Computed values

N dangling bond (back-bonded to two Ga and one Al) with added F near the Al2O3/Al0.25Ga0.75N(0001) interface, 1.3 Å into the Al0.25Ga0.75N from interface 2, the N face, (000-1), of Al0.25Ga0.75N against Al2O3 by HSE06 hybrid DFT (remark: one site in one model; shallow levels aren't counted; a lower structure may be missing; the passivant doesn't stay bonded at the defect; the defect moves or rebonds away from this site) => equilibrium trap charge state with the Fermi level at Ev of Al0.25Ga0.75N 0.00 e, q(EF = E_CBM), Al0.25Ga0.75N -2 e
N dangling bond (backed by two Si) with added H near the interface of Si3N4 on the polar faces of Al0.25Ga0.75N, 2.8 Å into the amorphous Si3N4 from interface 1, the metal face, (0001), of Al0.25Ga0.75N against Si3N4 by r2SCAN meta-GGA (remark: one site in one model; shallow levels aren't counted; a lower structure may be missing; the carrier is trapped on other atoms nearby) => equilibrium trap charge state with the Fermi level at Ev of Al0.25Ga0.75N 1 e, q(EF = E_CBM), Al0.25Ga0.75N 0.00 e